DFT results

| Crystal | Symmetry | Method | E_form [eV atom⁻¹] |
|---|---|---|---|
| Dy4MgBi5 | P-3m1 | DFT (r2SCAN) | -0.90 |